Simulation summary

[r2SCAN] Heusler Ni2MnSn [Fm-3m]: 3d-projected electron count per Ni site in the occupied bands = 9.0, Ni 3d-band center vs. E_F (occupied states) = -2.08 eV, 3d-projected electron count per Mn site in the occupied bands = 5.6, Mn 3d-band center vs. E_F (occupied states) = -3.14 eV, 5s-projected electron count per Sn site in the occupied bands = 1.4, Sn 5s-band center vs. E_F (occupied states) = -8.88 eV
[r²SCAN+rVV10] monoclinic C10H10MnN4O10 [P2_1/c, no. 14]: 3d-projected electron count per Mn site in the occupied bands = 5.2, occupied Mn 3d band centre relative to the VBM = -1.75 eV, 2p-projected electron count per C site in the occupied bands = 2.0, occupied C 2p band centre relative to the VBM = -6.70 eV, 2p-projected electron count per O site in the occupied bands = 4.7, occupied O 2p band centre relative to the VBM = -5.21 eV
[r2SCAN] cubic Pd4AuSe8 [F-43m, no. 216]: 5d-projected electron count per Au site in the occupied bands = 9.5, Au 5d-band center vs. E_F (occupied states) = -4.32 eV, 4d-projected electron count per Pd site in the occupied bands = 8.7, Pd 4d-band center vs. E_F (occupied states) = -4.21 eV, 4p-projected electron count per Se site in the occupied bands = 4.3, Se 4p-band center vs. E_F (occupied states) = -3.64 eV
[r²SCAN+rVV10] monoclinic Ba2CaAl2Sb4 [C2/m, no. 12]: 5p-projected electron count per Ba site in the occupied bands = 6.0, occupied Ba 5p band centre relative to the VBM = -14.06 eV, 3p-projected electron count per Al site in the occupied bands = 2.0, 5s-projected electron count per Sb site in the occupied bands = 1.6, occupied Sb 5s band centre relative to the VBM = -9.05 eV, 5p-projected electron count per Sb site in the occupied bands = 4.3
[r2SCAN] tetragonal Ba2Pd4In3Bi [P-4m2, no. 115]: 5p-projected electron count per In site in the occupied bands = 2.1, In 5p-band center vs. E_F (occupied states) = -2.31 eV, 6s-projected electron count per Bi site in the occupied bands = 1.7, Bi 6s-band center vs. E_F (occupied states) = -11.07 eV, 6p-projected electron count per Bi site in the occupied bands = 3.5, Bi 6p-band center vs. E_F (occupied states) = -2.85 eV
[r2SCAN] EuScO3 [Pnma]: 5d-projected electron count per Eu site in the occupied bands = 1.2, occupied Eu 5d band centre relative to the VBM = -2.57 eV, 4f-projected electron count per Eu site in the occupied bands = 6.2, occupied Eu 4f band centre relative to the VBM = -0.97 eV, 3d-projected electron count per Sc site in the occupied bands = 1.2, occupied Sc 3d band centre relative to the VBM = -2.57 eV
[r2SCAN] cubic LaRuP [P2_13, no. 198]: 5d-projected electron count per La site in the occupied bands = 2.1, La 5d-band center vs. E_F (occupied states) = -2.23 eV, 4f-projected electron count per La site in the occupied bands = 0.2, La 4f-band center vs. E_F (occupied states) = -1.44 eV, 4d-projected electron count per Ru site in the occupied bands = 7.5, Ru 4d-band center vs. E_F (occupied states) = -2.09 eV
[r²SCAN+U] LiCo(SeO4)2 [C2/m]: 3d-projected electron count per Co site in the occupied bands = 6.8, occupied Co 3d band centre relative to the VBM = -4.79 eV, 4p-projected electron count per Se site in the occupied bands = 1.4, occupied Se 4p band centre relative to the VBM = -5.57 eV, 2p-projected electron count per O site in the occupied bands = 4.9, occupied O 2p band centre relative to the VBM = -2.54 eV
[r2SCAN] MnRhTiTe4 [P1]: 5s-projected electron count per Te site in the occupied bands = 1.8, Te 5s-band center vs. E_F (occupied states) = -11.89 eV, 5p-projected electron count per Te site in the occupied bands = 4.4, Te 5p-band center vs. E_F (occupied states) = -3.57 eV
[r²SCAN+rVV10] orthorhombic CsAcMnSe3 [Cmcm, no. 63]: 5p-projected electron count per Cs site in the occupied bands = 6.0, occupied Cs 5p band centre relative to the VBM = -7.90 eV, 3d-projected electron count per Mn site in the occupied bands = 5.4, occupied Mn 3d band centre relative to the VBM = -2.53 eV, 6d-projected electron count per Ac site in the occupied bands = 1.9, 5f-projected electron count per Ac site in the occupied bands = 0.5
[r²SCAN+U+rVV10] InCrF4 [C2/m]: 2p-projected electron count per F site in the occupied bands = 5.6, occupied F 2p band centre relative to the VBM = -6.20 eV
[r2SCAN] orthorhombic Ag6Zn6Bi [Immm, no. 71]: 6p-projected electron count per Bi site in the occupied bands = 3.9, Bi 6p-band center vs. E_F (occupied states) = -3.14 eV
[r2SCAN] BaZn2(PO4)2 [R-3]: 5p-projected electron count per Ba site in the occupied bands = 6.0, occupied Ba 5p band centre relative to the VBM = -10.25 eV, 3d-projected electron count per Zn site in the occupied bands = 10, occupied Zn 3d band centre relative to the VBM = -4.19 eV, 3p-projected electron count per P site in the occupied bands = 1.1, occupied P 3p band centre relative to the VBM = -5.02 eV
[r2SCAN] tetragonal SrAg2InS4 [I-42m, no. 121]: 4d-projected electron count per Ag site in the occupied bands = 9.7, Ag 4d-band center vs. E_F (occupied states) = -4.10 eV, 5s-projected electron count per In site in the occupied bands = 1.0, In 5s-band center vs. E_F (occupied states) = -6.84 eV, 5p-projected electron count per In site in the occupied bands = 1.6, 3p-projected electron count per S site in the occupied bands = 4.9
[r2SCAN] Mg3Ag2Au [P-3m1]: 4d-projected electron count per Ag site in the occupied bands = 9.9, Ag 4d-band center vs. E_F (occupied states) = -5.41 eV, 5d-projected electron count per Au site in the occupied bands = 9.8, Au 5d-band center vs. E_F (occupied states) = -5.06 eV
[r²SCAN+U] tetragonal Na2U2O5F2 [I4/mmm, no. 139]: 6d-projected electron count per U site in the occupied bands = 1.5, occupied U 6d band centre relative to the VBM = -3.85 eV, 5f-projected electron count per U site in the occupied bands = 2.5, occupied U 5f band centre relative to the VBM = -1.57 eV, 2p-projected electron count per O site in the occupied bands = 4.6, occupied O 2p band centre relative to the VBM = -2.73 eV
[r2SCAN] MoCu5 [P4/mmm]: 4d-projected electron count per Mo site in the occupied bands = 5.4, Mo 4d-band center vs. E_F (occupied states) = -2.72 eV, 3d-projected electron count per Cu site in the occupied bands = 9.8, Cu 3d-band center vs. E_F (occupied states) = -3.05 eV
[r2SCAN] Nb2Co3Si [P63/mmc]: 4d-projected electron count per Nb site in the occupied bands = 4.3, Nb 4d-band center vs. E_F (occupied states) = -2.68 eV, 3d-projected electron count per Co site in the occupied bands = 7.9, Co 3d-band center vs. E_F (occupied states) = -2.12 eV, 3p-projected electron count per Si site in the occupied bands = 3.0, Si 3p-band center vs. E_F (occupied states) = -4.32 eV
[r²SCAN+U] rhombohedral BiNi2ScO6 [R3, no. 146]: 3d-projected electron count per Sc site in the occupied bands = 1.1, occupied Sc 3d band centre relative to the VBM = -3.10 eV, 2p-projected electron count per O site in the occupied bands = 5.0, occupied O 2p band centre relative to the VBM = -2.70 eV
[r2SCAN] orthorhombic Cr2MnGaN [Pmm2, no. 25]: 3d-projected electron count per Cr site in the occupied bands = 4.9, Cr 3d-band center vs. E_F (occupied states) = -2.42 eV, 3d-projected electron count per Mn site in the occupied bands = 5.5, Mn 3d-band center vs. E_F (occupied states) = -3.22 eV, 4s-projected electron count per Ga site in the occupied bands = 1.3, Ga 4s-band center vs. E_F (occupied states) = -7.37 eV
[r2SCAN] tetragonal HfNbAu [P4/nmm, no. 129]: 5d-projected electron count per Hf site in the occupied bands = 3.0, Hf 5d-band center vs. E_F (occupied states) = -2.28 eV, 4d-projected electron count per Nb site in the occupied bands = 4.3, Nb 4d-band center vs. E_F (occupied states) = -1.60 eV, 5d-projected electron count per Au site in the occupied bands = 9.5, Au 5d-band center vs. E_F (occupied states) = -5.36 eV
[r2SCAN] AuBe12 [I4/mmm]: 5d-projected electron count per Au site in the occupied bands = 9.4, Au 5d-band center vs. E_F (occupied states) = -6.55 eV
[r2SCAN] monoclinic K2Cu3InF12 [C2/m, no. 12]: 5p-projected electron count per In site in the occupied bands = 0.5, In 5p-band center vs. E_F (occupied states) = -4.91 eV, 2p-projected electron count per F site in the occupied bands = 5.7, F 2p-band center vs. E_F (occupied states) = -4.19 eV
[r²SCAN+rVV10] B8P4Br6 [P-1]: 2p-projected electron count per B site in the occupied bands = 2.3, 3p-projected electron count per P site in the occupied bands = 3.0, 4p-projected electron count per Br site in the occupied bands = 5.2, occupied Br 4p band centre relative to the VBM = -2.09 eV